Calculated properties

formula  symmetry  theory  result
GaSrB2O6  R-3  rVV10  density of electronic states g(E) within roughly 0.4 eV on either side of the Fermi level 0.566 states/eV per atom
NbV2S3  R32  r²SCAN  density of electronic states g(E) within roughly 0.4 eV on either side of the Fermi level 0.714 states/eV per atom; excess enthalpy over a mechanical mixture of P-6m2 NbS and P-6m2 VS 24.02 meV per atom